PBEsol on HSE06 geometries run on corundum (aluminum(III) oxide), Ag dopant on an Al site (AgAl), charge -1, spin 1/2, about C1 symmetry, nucleus: O with 3 Al at 1.81 to 1.95 Å and 1 Ag at 2.02 Å, 2.02 Å from the atom with the most spin finished: a_iso(¹⁷O) = -43.6 MHz, electron–nuclear dipolar coupling constant T for ¹⁷O (A∥ = A_iso + 2T) = -25.9 MHz, local spin population from Voronoi analysis = 0.153 electrons
DD-PBE0 on HSE06 geometries run on monoclinic hafnium(IV) oxide [P21/c, #14], complex formed by a Sn dopant on a Hf site and an Y dopant on a Hf site (SnHf–YHf), charge +1, spin 1, about C1 symmetry, nucleus: O with 3 Hf at 2.03 to 2.16 Å, 2.76 Å from the atom with the most spin finished: a_iso(¹⁷O) = -4.15 MHz, electron–nuclear dipolar coupling constant T for ¹⁷O (A∥ = A_iso + 2T) = -5.20 MHz, ¹⁷O nuclear quadrupole coupling e²Qq/h = -1.30 MHz, local spin population from Voronoi analysis = 0.059 electrons
r2SCAN on HSE06 geometries run on β-gallium sesquioxide, complex formed by a Mg dopant on a Ga site and a Zn dopant on a Ga site (MgGa–ZnGa), charge 0, spin 1, on the Ga site with 4 O at a mean 1.84 Å and the Ga site with 6 O at a mean 2.00 Å, about C1 symmetry, nucleus: O with 3 Ga at 1.86 to 2.00 Å, 2.49 Å from the atom with the most spin (remark: the ground state is unsure; in a test radical the isotropic part was over 25% off the all-electron value) finished: a_iso(¹⁷O) = -19.8 MHz, electron–nuclear dipolar coupling constant T for ¹⁷O (A∥ = A_iso + 2T) = -13.9 MHz
HSE06 run on monoclinic zirconium(IV) oxide [P21/c, #14], Sn dopant on a Zr site (SnZr), charge -1, spin 1/2, about C1 symmetry, nucleus: O with 3 Zr at 2.13 to 2.23 Å and 1 Sn at 2.34 Å, 2.34 Å from the atom with the most spin (remark: this charge is never the stable one) finished: a_iso(¹⁷O) = -50.2 MHz, electron–nuclear dipolar coupling constant T for ¹⁷O (A∥ = A_iso + 2T) = -7.16 MHz, ¹⁷O nuclear quadrupole coupling e²Qq/h = -1.02 MHz, quadrupole asymmetry parameter = 0.36, local spin population from Voronoi analysis = 0.061 electrons, s-projected spin magnetization within the atom's PAW sphere = 0.006 electrons